{"formula": "Si28B6P4O75 model of BPSG with three B and two P for every 14 Si", "case": "reaction P-O + H2S → P-SH + H-O of one molecule with one P-O bond, at the top of the reaction barrier for one typical bond of 1.56 Å, first shell of 4 O around the attacked P and 1 P + 1 Si around the departing O, whose bond angle is 134°", "xc": "r2SCAN+rVV10", "remark": "the glass is a bond-switching model; other bonds change too; the highest of 2 saddles; a higher saddle may lie on the way", "distance from the attacked P to the leaving O [Å]": 1.52, "distance from the attacked P to the molecule's S [Å]": 3.03, "distance from the molecule's S to the transferred H [Å]": 3.98, "distance from the leaving O to the transferred H [Å]": 3.10}
{"formula": "phosphosilicate glass with one P to eight Si (modelled as Si32P4O74)", "case": "reaction P-O + H2S → P-SH + H-O of one molecule with one P-O bond, at one 1.56 Å bond picked as typical, with the attacked P bonded to 4 O, and the leaving O to 1 P and 1 Si at an angle of 153° to the bond, with the molecule beside it, before it reacts", "xc": "r2SCAN+rVV10", "remark": "the glass is a bond-switching model", "distance from the attacked P to the leaving O [Å]": 1.55, "distance from the attacked P to the molecule's S [Å]": 3.44, "distance from the molecule's S to the transferred H [Å]": 1.35, "distance from the leaving O to the transferred H [Å]": 4.13}